Simulation summary

| crystal | symmetry | functional | remark | calculated bandgap energy [eV] | lab value |
|---|---|---|---|---|---|
| trigonal MgAlZr₆N₈ | P3m1 | DFT-PBEsol | - | 0.00 | - |
| zinc blende TcN | - | HSE06+D3 | - | 0.23 | - |
| chalcopyrite AgGaSe₂ | I4̄2d | DD-r²SCANH with spin-orbit coupling | - | 1.57 | band gap = 1.83 eV (direct) |
| K3Nd4InTe8 | R-3m | DFT-HSE06 | 4f levels left out | 1.19 | - |
| tetragonal AgHgBeInTe₄ | I4̄ | G0W0 with spin-orbit coupling | - | 0.86 | - |
| SrPb4Te5 | I4/mmm | DFT-HSE06 | - | 1.45 | - |
| trigonal KIn₅Te₆ | P3̄m1 | r²SCAN+rVV10 | - | 0.00 | - |
| rhombohedral BiScO₃ | R3c | DFT-HSE06 | - | 4.24 | - |
| BaSr3Cu2O6 | Pmm2 | DFT-r2SCAN | - | 1.07 | - |
| hexagonal Ba₅Hg₃ | P6₃/mcm | DFT-r2SCAN | - | 0.00 | - |
| GaMoO3 | R3m | r²SCAN+U | - | 2.09 | - |
| monoclinic ordered PdSe₀.₅S₁.₅ | P2₁ | DFT-r2SCAN | - | 0.41 | - |
| NaLaSn2(P2S6)2 | P1 | DFT-HSE06 | - | 2.92 | - |
| monoclinic SrMoO₄ | P2₁/c | r²SCAN+U | - | 3.58 | - |
| orthorhombic Be₃GeS₅ | C222₁ | DD-r²SCANH with spin-orbit coupling | - | 3.71 | - |
| trigonal Mo₂Tc | P3̄m1 | DFT-r2SCAN | - | 0.00 | - |